Computed values

r²SCAN predicts that BaAc₂Si₂O₈ [R3̄] has an enthalpy of formation of -3.45 eV atom⁻¹.
PBE predicts that Ti₃NbH₆ [R3̄m] has an enthalpy of formation of -0.36 eV atom⁻¹.
r²SCAN+rVV10 predicts that Sn3BrCl5 [Amm2] has an enthalpy of formation of -1.14 eV atom⁻¹.
r²SCAN+rVV10 predicts that Cs₂PbHgCl₆ [P2₁/c] has an enthalpy of formation of -1.66 eV atom⁻¹.
PBE predicts that Sr₂ScOsO₆ [I4/m] has an enthalpy of formation of -2.50 eV atom⁻¹.
r²SCAN+rVV10 gives Ho₅O₅Br₃Cl₂ [R3̄m] an enthalpy of formation of -3.40 eV atom⁻¹.
r²SCAN predicts that BaZnAl [Imm2] has an enthalpy of formation of -0.23 eV atom⁻¹.
r²SCAN+rVV10 predicts that Sr₂Pt₅O₁₂ [P1̄] has an enthalpy of formation of -1.22 eV atom⁻¹.
HSE06 gives ZnBe₃Se₄ [I4̄2m] an enthalpy of formation of -0.90 eV atom⁻¹.
HSEsol predicts that Li4BaCaTe4 [P2/m] has an enthalpy of formation of -1.46 eV atom⁻¹.
PBE gives Ce₃GeSi₅ [P6̄2m] an enthalpy of formation of -0.63 eV atom⁻¹.
PBE predicts that GdNbN₂S [Cmcm] has an enthalpy of formation of -1.36 eV atom⁻¹.